First-principles data

| compound | symmetry | case | theory | remark | result |
|---|---|---|---|---|---|
| hexagonal CuLiS | P6_3/mmc, hexagonal | +1% biaxial strain in the (0001) plane | DFT-PBEsol | - | m_h* (harmonic average over directions) 0.257 m_e |
| LaLuSc2O6 | R3 | - | MACE-MPA-0 (machine-learned potential) | - | Hill shear modulus 57.00 GPa; Hill-averaged Young's modulus 146.5 GPa; elastic tensor component C11 243.6 GPa; elastic tensor component C12 104.1 GPa; elastic tensor component C13 51.19 GPa; elastic tensor component C33 162.7 GPa |
| HfGe4SiN8 | R3m | +0.8% biaxial strain in the (10-10) plane | DFT (LDA) | - | theoretical electronic band gap 1.8 eV |
| tetragonal SnHfMg2O6 | I4/m, tetragonal | - | DFT-PBEsol | - | ΔE_f -2.4 eV per atom |
| LaV5P3 | Cmcm | - | DFT-PBE | - | cell volume per atom 16 Å³/atom |
| tetragonal Nb2SrPbO6 | I-42m, tetragonal | - | DFT-PBE | - | crystallographic density D_x 7.109 g/cm³; avg. NN distance r_NN 2.180 Å; a-axis lattice constant 5.742 Å; c-axis lattice parameter 8.169 Å; average Nb-site bond length (6 nearest neighbors) 2.042 Å |
| LiNbO2 | P63/mmc | -0.5% biaxial strain in the (0001) plane | DFT-PBE | - | strain perpendicular to the (0001) plane 0.157 % |
| GeSb2Se4 | R-3m | - | DFT (LDA) | doubtful: it includes the strain energy of another functional's geometry | ΔE_f -0.1 eV per atom |